Calculated properties

r²SCAN+rVV10 gives a single Ag adatom on Al(110) a shortest distance to an Al atom at the transition state of the lowest-barrier hop of 2.51 Å, a transition-state height above the clean surface's topmost atom, for the lowest-barrier hop of 1.21 Å, a Bader partial charge at the lowest-barrier hop's transition state of -0.92 e and a size of the adatom's Hirshfeld spin moment at the activated state of the easiest hop of 0.00 μB.